crystal; space group; system; functional; ¹⁷O Fermi contact term [MHz]; ¹⁷O anisotropic hfi parameter (A∥ − a)/2 [MHz]; ¹⁷O CQ [MHz]; asymmetry parameter η; atomic spin population (Voronoi partitioning) [electrons]; integrated p spin density inside the atomic PAW sphere [electrons]
monoclinic hafnium oxide; P21/c, #14; Ti_Hf–Li_i center, charge 0, spin 1/2, about C1 symmetry, nucleus: O with 1 Li at 2.07 Å, 3 Hf at 2.17 to 2.25 Å and 1 Ti at 2.24 Å, 2.24 Å from the atom with the most spin; HSE; 1.95; -1.92; 0.85; 0.25; 0.011; 0.001